Computed values

| crystal | space group | case | functional | result |
|---|---|---|---|---|
| barium calcium tungstate | C2/m | holes | r²SCAN with spin–orbit coupling | Seebeck coefficient (1e+18 cm⁻³ doping, 300 K) 789 uV/K; Seebeck coefficient (1e+19 cm⁻³ doping, 300 K) 591 uV/K; Seebeck coefficient (1e+20 cm⁻³ doping, 300 K) 393 uV/K; Seebeck coefficient (1e+21 cm⁻³ doping, 300 K) 198 uV/K |
| AgIn(SO$_{4}$)$_{2}$ | C2/m | electrons | r²SCAN with spin–orbit coupling | Seebeck coefficient (1e+18 cm⁻³ doping, 300 K) -403 uV/K; Seebeck coefficient (1e+19 cm⁻³ doping, 300 K) -213 uV/K; Seebeck coefficient (1e+20 cm⁻³ doping, 300 K) -68 uV/K |
| NbVO$_{5}$ | P4/nmm | holes | HSE06 with spin–orbit coupling | Seebeck coefficient (1e+18 cm⁻³ doping, 300 K) 720 uV/K; Seebeck coefficient (1e+19 cm⁻³ doping, 300 K) 522 uV/K; Seebeck coefficient (1e+20 cm⁻³ doping, 300 K) 329 uV/K; Seebeck coefficient (1e+21 cm⁻³ doping, 300 K) 151 uV/K |
| AlVMoO7 | Pnma | holes | HSE06 with spin–orbit coupling | Seebeck coefficient (1e+18 cm⁻³ doping, 300 K) 684 uV/K; Seebeck coefficient (1e+19 cm⁻³ doping, 300 K) 486 uV/K; Seebeck coefficient (1e+20 cm⁻³ doping, 300 K) 289 uV/K; Seebeck coefficient (1e+21 cm⁻³ doping, 300 K) 105 uV/K |